First-principles data

Ti2NBr [Pmm2, orthorhombic] | rev-vdW-DF2 | near-Fermi-level density of states (DOS, window half-width ≈ 0.2 eV) 0.581 states/eV per atom | average band velocity magnitude at EF 2.214 10⁵ m/s
TaReAs3 [Cm, monoclinic], +2% biaxial strain parallel to (100) | DFT (PBEsol) | near-Fermi-level density of states (DOS, window half-width ≈ 0.2 eV) 0.380 states/eV per atom | ΔE vs. the undeformed cell 11.94 meV/atom | average in-plane stress (tensile positive) 5.381 GPa
SnPdAuAg [Pm, monoclinic] | DFT (PBEsol) | near-Fermi-level density of states (DOS, window half-width ≈ 0.2 eV) 0.386 states/eV per atom
SnSiGe2 [R3m, rhombohedral], uniaxial strain ∥ [0001]: +1.2% | DFT (LDA) | near-Fermi-level density of states (DOS, window half-width ≈ 0.2 eV) 0.074 states/eV per atom